Ti$_{2}$W$_{2}$C$_{3}$ [R3m], neutral tungsten antisite on the titanium site (6-fold site), 28-atom host supercell, chemical potentials taken from the elemental phases by DFT-PBEsol => energy of formation 1.39 eV
MgZn5S3Te3 [P3m1], neutral Zn vacancy (site 1 of 5), 36-atom cell, from the pure elements by DFT-HSE06 (remark: doubtful: it includes the strain energy of another functional's geometry) => energy of formation 3.19 eV
Hf7TiC8 [C2/m], neutral Ti-on-Hf antisite (site 1 of 4), 32-atom cell, from the pure elements by DFT-PBEsol => energy of formation 0.47 eV
MgZr3 [Pmmn], neutral Mg interstitial, 32-atom cell, Mg-rich by DFT-HSE06 (remark: doubtful: it includes the strain energy of another functional's geometry) => energy of formation 3.26 eV
La2Ag3CuSn4 [P-4m2], neutral Sn vacancy (site 1 of 3), 30-atom cell, from the pure elements by DFT-PBEsol (remark: doubtful) => energy of formation 1.30 eV
Au$_{5}$Ag$_{2}$Zn$_{5}$ [C2/m], neutral gold vacancy (next to 2 Ag, 3 Au and 7 Zn), 36-atom host supercell, chemical potentials taken from the elemental phases by DFT-r2SCAN => energy of formation 0.84 eV
ReSeTe, neutral selenium vacancy (site 1 of 2) in a sheet, 36-atom host supercell, chemical potentials taken from the elemental phases by DFT-r2SCAN => energy of formation 3.51 eV
CaPd6In6 [C2/m], neutral Ca-on-In antisite (6-fold site), 26-atom cell, from the pure elements by r²SCAN+D3(BJ)+SOC (remark: doubtful: it includes the strain energy of another functional's geometry) => energy of formation 0.12 eV
Ga$_{4}$AlN$_{4}$P [Imm2], neutral phosphorus vacancy, 50-atom host supercell, chemical potentials taken from the elemental phases by DFT-HSE06 (remark: doubtful: it includes the strain energy of another functional's geometry) => energy of formation -0.19 eV
Sr$_{2}$Au$_{3}$Ga$_{6}$ [P31m], neutral gold interstitial, 33-atom host supercell, chemical potentials taken from the elemental phases by DFT-PBEsol => energy of formation 0.50 eV
TiNbZn2 [P4/mmm], neutral Zn vacancy, 32-atom cell, from the pure elements by MACE-MPA-0 (machine-learned potential) => energy of formation 2.20 eV
CrPt$_{6}$Ni [P4/mmm], neutral chromium vacancy, 32-atom host supercell, chemical potentials taken from the elemental phases by MACE-MPA-0 (machine-learned potential) => energy of formation 1.68 eV
Bi4Sb2SeTe8 [P3m1], neutral Bi vacancy (site 2 of 4), 45-atom cell, from the pure elements by rVV10 => energy of formation 2.32 eV
CoSi$_{4}$ [P3$_{1}$21], neutral silicon vacancy (site 2 of 3), supercell size: 30 atoms, chemical potential limit: Si-rich by DFT-r2SCAN => energy of formation 1.71 eV
TiFePd$_{4}$ [Cmmm], neutral titanium vacancy, 36-atom host supercell, chemical potentials taken from the elemental phases by DFT-r2SCAN (remark: doubtful) => energy of formation 3.10 eV
LaTa$_{3}$O$_{9}$ [Pnma], neutral lanthanum interstitial, 52-atom host supercell, chemical potentials taken from the elemental phases by DFT-PBEsol => energy of formation -0.32 eV
La2IrAgZn [P-1], neutral Zn-on-La antisite (3-fold site), 30-atom cell, from the pure elements by MACE-MPA-0 (machine-learned potential) => energy of formation 1.44 eV
Ag2TeS [Pc], neutral S vacancy, 32-atom cell, from the pure elements by DFT-PBEsol => energy of formation 0.66 eV
ScZrCu$_{4}$Ga$_{2}$ [P-6m2], neutral copper vacancy (next to 4 Cu, 3 Ga, 3 Sc and 1 Zr), 32-atom host supercell, chemical potentials taken from the elemental phases by SOGGA (remark: doubtful: it includes the strain energy of another functional's geometry) => energy of formation 1.15 eV
La$_{3}$ZnO$_{6}$ [Cmc2$_{1}$], neutral zinc antisite on the lanthanum site (site 1 of 2), 40-atom host supercell, chemical potentials taken from the elemental phases by BEEF-vdW (remark: doubtful: it includes the strain energy of another functional's geometry) => energy of formation 8.45 eV
Sc$_{4}$Si$_{3}$ [I-43d], neutral silicon vacancy, supercell size: 28 atoms, chemical potential limit: Si-rich by MS0 (remark: doubtful: it includes the strain energy of another functional's geometry) => energy of formation 2.38 eV
TaPd [P4/mmm], neutral Pd vacancy, 32-atom cell, Ta-rich by DFT-PBEsol => energy of formation 2.61 eV
In$_{3}$AsSb$_{2}$ [P3m1], neutral antimony vacancy (site 1 of 4), 36-atom host supercell, chemical potentials taken from the elemental phases by DFT-PBEsol (remark: doubtful) => energy of formation 2.04 eV
RbMg$_{4}$Sb$_{3}$ [R-3m], neutral rubidium vacancy, 32-atom host supercell, chemical potentials taken from the elemental phases by DFT (LDA) => energy of formation 2.63 eV